Calculations on the gas-phase reaction Al(iPrCp)3 → Al(iPrCp)2 + iPrCp with PBE0-D3(BJ) yield a r_min(Al–C), leaving ligand, reactant of 2.025 Å, a longest Al-C bond length to the leaving ligand in the reactant of 3.446 Å, a summed Wiberg-Mayer bond order to the departing ligand of 0.83, a relaxed force constant of the cleaved bond, before cleavage of 160 N/m, a Bader charge of the leaving ligand in the reactant of -0.75 e and a De to unrelaxed fragments of 341 kJ/mol.

Calculations on the dissociation of BH2N(C(CH3)(NCH3))(CH3)* into Me-amd* and BH2* on Ni(111) (Me-amd: N,N'-dimethylacetamidinate) with optB88-vdW//rev-vdW-DF2 (remark: not checked against measurements) yield a ΔE of reaction with adsorbates at infinite separation of 0.60 eV.

Calculations on a surface Ge atom (bonded to H and 2 Ge, and to Ga of the adsorbate; 0.2 Å above the adsorbate-free surface's top heavy atom) beside reacted GaMe3 (split into C2H6Ga (on Ge) and CH3 (on Si)) on H-terminated Si0.5Ge0.5(100)-(2×1) (one H per dimer atom) (surface coverage 0.82 nm⁻²) with r2SCAN on r2SCAN+rVV10 geometries (remark: one random arrangement of the alloy; other products may be lower) yield a Bader atomic charge q(Ge) in the electronic ground state of 0.14 e and a Bader charge on Ge in the core-hole state, including the charge of the hole of -0.09 e.

Calculations on the ilmenite phase of NdLuO3 (unstressed R-3 structure) with HSE06 on r2SCAN+rVV10 geometries (remark: not checked against measurements; the ilmenite-type cell's phonons weren't tested; 4f levels left out) yield a calculated band gap of 5.5 eV.

Calculations on an isolated pair of neutral Mg and Ta atoms (lowest electronic state found, relative to the separate atoms) with scalar-relativistic PBE0 (remark: not checked against measurements) yield an interaction potential at an internuclear distance of 0.6 Å of 690.6 eV, an interaction potential at an internuclear distance of 0.7 Å of 399.8 eV and an interaction potential at an internuclear distance of 0.8 Å of 247.7 eV.

With hybrid DFT (HSE06), we obtain for interstitial iron (Fe_i) in greenockite (CdS) a nearest-neighbour Fe–S distance, charge state +2 of 2.29 Å and a nearest-neighbour Fe–S distance, charge state +1 of 2.27 Å.

Calculations on the gas-phase reaction Rh(EtCp)(CO)2 + NH3 → Rh(NH2)(CO)2 + EtCpH with r2SCAN-D4//PBE0-D3(BJ) (remark: not checked against measurements) yield a 298 K reaction enthalpy of 174.1 kJ/mol.

With DFT (r2SCAN), we obtain for sulfur on the oxygen site (S_O) in ZrHfO4 (No. 7) (+2 charge state, polar o-phase, Hf and Zr ordered on alternate (001) planes, O site with O–Hf = 2.04–2.13 Å (×2) and O–Zr = 2.17 Å (×1)) a net Bader charge of one oxygen atom located 4.4 Å from the centre of the defect of -1.32 e and a net Bader charge of one oxygen atom located 4.5 Å from the centre of the defect of -1.33 e.